ZnInGaO4 [R3m], N on O's site, ordered model, (3 Ga + 1 Zn)-coordinated O site, neutral, 1 unpaired electron, 1e20 defects/cm³ by HSE06 (partly with r2SCAN force constants) + T-matrix and Boltzmann transport (remark: the same calculation in r2SCAN missed its lab check; leaves out scattering by the defect's spin or reorientation; the real, disordered material conducts heat much less well) => mean phonon scattering rate at 2 THz due solely to defect-induced IFC changes 0.52 ns⁻¹